Calculated properties

1. Si: the Si(001) surface with 1 Hf, 1 N and 1 H added, and 1 Si removed, structure c7acbb: PBEsol E_rel (start = 0) -0.79 eV